Calculated properties

Task: estimate the DFT-r2SCAN result for BaGd2Si2S8 in Cc.
Answer: EFG tensor eigenvalue Vzz for Ba 5.92 ×10²¹ V/m², EFG asymmetry parameter η at the Ba site 0.45, abs(CQ) for Ba 33.8 MHz and frequency of the uppermost Ba NQR line 17.5 MHz

Q: What does DFT-r2SCAN give for orthorhombic PtTi3N in Imma?
A: The EFG tensor eigenvalue Vzz for N is -0.16 ×10²¹ V/m², the EFG asymmetry parameter η at the N site is 0.73, the abs(CQ) for N is 0.081 MHz and the frequency of the uppermost N NQR line is 0.075 MHz.

Q: What does DFT-r2SCAN give for G-phase Co16Sc6Si7?
A: The EFG tensor eigenvalue Vzz for Sc is 2.36 ×10²¹ V/m², the EFG asymmetry parameter η at the Sc site is 0.00, the abs(CQ) for Sc is 12.6 MHz and the frequency of the uppermost Sc NQR line is 2.69 MHz.

Task: estimate the DFT-r2SCAN result for BaLaSi2 in Cmcm.
Answer: EFG tensor eigenvalue Vzz for Ba -7.92 ×10²¹ V/m², EFG asymmetry parameter η at the Ba site 0.30, abs(CQ) for Ba 45.2 MHz, frequency of the uppermost Ba NQR line 23.0 MHz, EFG tensor eigenvalue Vzz for La 10.5 ×10²¹ V/m² and EFG asymmetry parameter η at the La site 0.21

Q: What does DFT-r2SCAN give for tetragonal Ir3ZrLa2Ge4 in P-4m2?
A: The EFG tensor eigenvalue Vzz for La is 5.28 ×10²¹ V/m², the EFG asymmetry parameter η at the La site is 0.32, the abs(CQ) for La is 26.3 MHz, the frequency of the uppermost La NQR line is 5.57 MHz, the EFG tensor eigenvalue Vzz for Zr is 4.85 ×10²¹ V/m² and the EFG asymmetry parameter η at the Zr site is 0.00.

Q: What does r2SCAN+U give for trigonal FrMoS2O8 in P-3?
A: The EFG tensor eigenvalue Vzz for S is -3.05 ×10²¹ V/m², the EFG asymmetry parameter η at the S site is 0.00, the abs(CQ) for S is 5.12 MHz and the frequency of the uppermost S NQR line is 2.56 MHz.

Q: What does r2SCAN+U give for orthorhombic CrO5P in Pnma?
A: The EFG tensor eigenvalue Vzz for Cr is 11.5 ×10²¹ V/m², the EFG asymmetry parameter η at the Cr site is 0.22, the abs(CQ) for Cr is 41.7 MHz, the frequency of the uppermost Cr NQR line is 21.0 MHz, the EFG tensor eigenvalue Vzz for P is -0.95 ×10²¹ V/m² and the EFG asymmetry parameter η at the P site is 0.85.

Task: estimate the DFT-r2SCAN result for tetragonal AlVTi2C in P4/mmm.
Answer: EFG tensor eigenvalue Vzz for Ti -11.3 ×10²¹ V/m², EFG asymmetry parameter η at the Ti site 0.16, abs(CQ) for Ti 67.7 MHz, frequency of the uppermost Ti NQR line 14.5 MHz, EFG tensor eigenvalue Vzz for V -13.2 ×10²¹ V/m² and EFG asymmetry parameter η at the V site 0.00

Task: estimate the DFT-r2SCAN result for hexagonal Zn2Cu3Ca4P5 in P6_3/mmc.
Answer: EFG tensor eigenvalue Vzz for Zn 1.66 ×10²¹ V/m², EFG asymmetry parameter η at the Zn site 0.00, abs(CQ) for Zn 4.90 MHz and frequency of the uppermost Zn NQR line 1.47 MHz

Q: What does DFT-r2SCAN give for tetragonal ZnPd3Y2Si4 in P-4m2?
A: The EFG tensor eigenvalue Vzz for Y is 3.94 ×10²¹ V/m², the EFG asymmetry parameter η at the Y site is 0.22, the EFG tensor eigenvalue Vzz for Zn is -2.21 ×10²¹ V/m², the EFG asymmetry parameter η at the Zn site is 0.00, the abs(CQ) for Zn is 6.52 MHz and the frequency of the uppermost Zn NQR line is 1.96 MHz.

Task: estimate the DFT-r2SCAN result for trigonal TlKSiF6 in P312.
Answer: EFG tensor eigenvalue Vzz for K 3.48 ×10²¹ V/m², EFG asymmetry parameter η at the K site 0.00, abs(CQ) for K 5.07 MHz, frequency of the uppermost K NQR line 2.53 MHz, EFG tensor eigenvalue Vzz for Tl 0.78 ×10²¹ V/m² and EFG asymmetry parameter η at the Tl site 0.00

Q: What does DFT-r2SCAN give for Sc8Ni2In in C2/m?
A: The EFG tensor eigenvalue Vzz for Ni is 5.37 ×10²¹ V/m², the EFG asymmetry parameter η at the Ni site is 0.31, the abs(CQ) for Ni is 21.1 MHz, the frequency of the uppermost Ni NQR line is 10.7 MHz, the EFG tensor eigenvalue Vzz for In is 15.0 ×10²¹ V/m² and the EFG asymmetry parameter η at the In site is 0.62.

Q: What does r2SCAN+rVV10 give for monoclinic C7H4O2SZn in C2/c?
A: The EFG tensor eigenvalue Vzz for Zn is 5.47 ×10²¹ V/m², the EFG asymmetry parameter η at the Zn site is 0.53, the abs(CQ) for Zn is 16.1 MHz, the frequency of the uppermost Zn NQR line is 4.61 MHz, the EFG tensor eigenvalue Vzz for S is 18.5 ×10²¹ V/m² and the EFG asymmetry parameter η at the S site is 0.46.

Task: estimate the DFT-r2SCAN result for Sr3N2 in R-3.
Answer: EFG tensor eigenvalue Vzz for Sr -11.2 ×10²¹ V/m², EFG asymmetry parameter η at the Sr site 0.69, abs(CQ) for Sr 82.7 MHz and frequency of the uppermost Sr NQR line 13.2 MHz

Q: What does DFT-r2SCAN give for hexagonal ZnTa3C2 in P6_3/mmc?
A: The EFG tensor eigenvalue Vzz for Zn is -7.31 ×10²¹ V/m², the EFG asymmetry parameter η at the Zn site is 0.00, the abs(CQ) for Zn is 21.6 MHz, the frequency of the uppermost Zn NQR line is 6.47 MHz, the EFG tensor eigenvalue Vzz for C is 0.33 ×10²¹ V/m² and the EFG asymmetry parameter η at the C site is 0.00.

Q: What does r2SCAN+rVV10 give for hexagonal YCeH2I4 in P-6m2?
A: The EFG tensor eigenvalue Vzz for Y is 2.69 ×10²¹ V/m² and the EFG asymmetry parameter η at the Y site is 0.05.

Task: estimate the DFT-r2SCAN result for Tl2NiPd3Se6 in P-3m1.
Answer: EFG tensor eigenvalue Vzz for Se -6.07 ×10²¹ V/m² and EFG asymmetry parameter η at the Se site 0.05

Q: What does DFT-r2SCAN give for BaMo2O5(SeO3)2 in Cmc21?
A: The EFG tensor eigenvalue Vzz for Ba is -9.64 ×10²¹ V/m², the EFG asymmetry parameter η at the Ba site is 0.79, the abs(CQ) for Ba is 55.0 MHz, the frequency of the uppermost Ba NQR line is 30.2 MHz, the EFG tensor eigenvalue Vzz for Mo is -6.27 ×10²¹ V/m² and the EFG asymmetry parameter η at the Mo site is 0.33.

Q: What does DFT-r2SCAN give for rhombohedral Al6NiY2Si4 in R-3m?
A: The EFG tensor eigenvalue Vzz for Y is 0.48 ×10²¹ V/m² and the EFG asymmetry parameter η at the Y site is 0.00.

Task: estimate the DFT-r2SCAN result for monoclinic FeCo2Se4 in Cm.
Answer: EFG tensor eigenvalue Vzz for Fe -4.66 ×10²¹ V/m² and EFG asymmetry parameter η at the Fe site 0.45

Q: What does DFT-r2SCAN give for tetragonal Rh2SrSb2 in I4/mmm?
A: The EFG tensor eigenvalue Vzz for Sr is -2.06 ×10²¹ V/m², the EFG asymmetry parameter η at the Sr site is 0.00, the abs(CQ) for Sr is 15.2 MHz, the frequency of the uppermost Sr NQR line is 2.53 MHz, the EFG tensor eigenvalue Vzz for Rh is -2.27 ×10²¹ V/m² and the EFG asymmetry parameter η at the Rh site is 0.00.

Task: estimate the r2SCAN+rVV10 result for monoclinic Rb2CsBP2 in C2/c.
Answer: EFG tensor eigenvalue Vzz for P -2.15 ×10²¹ V/m² and EFG asymmetry parameter η at the P site 0.08

Q: What does DFT-r2SCAN give for orthorhombic InRuLa in Pnma?
A: The EFG tensor eigenvalue Vzz for La is 3.28 ×10²¹ V/m², the EFG asymmetry parameter η at the La site is 0.36, the abs(CQ) for La is 16.3 MHz, the frequency of the uppermost La NQR line is 3.45 MHz, the EFG tensor eigenvalue Vzz for Ru is -8.74 ×10²¹ V/m² and the EFG asymmetry parameter η at the Ru site is 0.01.

Q: What does DFT-r2SCAN give for orthorhombic PdY4S2 in Cmcm?
A: The EFG tensor eigenvalue Vzz for S is -0.22 ×10²¹ V/m², the EFG asymmetry parameter η at the S site is 0.28, the abs(CQ) for S is 0.362 MHz and the frequency of the uppermost S NQR line is 0.183 MHz.